DFT results

1T-SnSe$_{2}$, +1.5% [11-20] uniaxial strain, lateral dimensions fixed by DFT (LDA) → ΔE vs. the undeformed cell 1.827 meV/atom, uniaxial stress (+ tensile, − compressive) 1.568 GPa
In$_{3}$Sn$_{2}$ in Fmmm, no. 69, (001) in-plane biaxial strain of +2.4%, no out-of-plane cell relaxation by SevenNet-0 (machine-learned potential) (remark: doubtful: it relaxed to a cell whose proportions differ from the given one's by over 8%) → ΔE vs. the undeformed cell 6.627 meV/atom, average in-plane stress (σ$_{xx}$ + σ$_{yy}$)/2 (tensile > 0) 1.514 GPa
Ba$_{4}$Hf$_{3}$ZrS$_{12}$ in P-1, no. 2, ε_[001] = -1%, uniaxial by DFT (r2SCAN) → ΔE vs. the undeformed cell 0.967 meV/atom, uniaxial stress (+ tensile, − compressive) -1.216 GPa
BaMg14Ga in Amm2, -1% biaxial strain in the (010) plane by PET-OMat-S (machine-learned potential) → ΔE vs. the undeformed cell 0.889 meV/atom, average in-plane stress (σ$_{xx}$ + σ$_{yy}$)/2 (tensile > 0) -0.573 GPa
A15 Cr$_{3}$Ir, +1.6% [110] uniaxial strain, lateral dimensions fixed by PET-OMAD-S (machine-learned potential) → ΔE vs. the undeformed cell 3.598 meV/atom, uniaxial stress (+ tensile, − compressive) 5.869 GPa
GeSi5 in Cm, +1.2% biaxial strain in the (001) plane by PET-OMAD-S (machine-learned potential) → ΔE vs. the undeformed cell 3.469 meV/atom, average in-plane stress (σ$_{xx}$ + σ$_{yy}$)/2 (tensile > 0) 2.047 GPa
InAl$_{3}$O$_{6}$ in R32, no. 155, (0001) biaxial strain, ε = +2% by PET-OMAD-S+D3(BJ) (machine-learned potential) → ΔE vs. the undeformed cell 11.34 meV/atom, average in-plane stress (σ$_{xx}$ + σ$_{yy}$)/2 (tensile > 0) 9.348 GPa
Ge$_{3}$Si in P-4m2, no. 115, ε_[100] = +1.5%, uniaxial by GFN1-xTB (tight binding) → ΔE vs. the undeformed cell 1.578 meV/atom, uniaxial stress (+ tensile, − compressive) 1.392 GPa
4H-SiC in P63mc, -3% biaxial strain in the (0001) plane by MEAM (force field) → ΔE vs. the undeformed cell 35.76 meV/atom, average in-plane stress (σ$_{xx}$ + σ$_{yy}$)/2 (tensile > 0) -18.32 GPa
CsCl-type MgTl, (001) biaxial strain, ε = +1.5% by DFT (r2SCAN) (remark: doubtful) → ΔE vs. the undeformed cell 2.255 meV/atom
TiSiO$_{4}$ in C2, no. 5, (001) biaxial strain, ε = +1% by DFT-PBE → ΔE vs. the undeformed cell 1.857 meV/atom, average in-plane stress (σ$_{xx}$ + σ$_{yy}$)/2 (tensile > 0) 1.548 GPa
hexagonal CdTe in P6$_{3}$mc, no. 186, ε_[1-100] = +0.5%, uniaxial by Stillinger-Weber (force field) → ΔE vs. the undeformed cell 0.110 meV/atom, uniaxial stress (+ tensile, − compressive) 0.202 GPa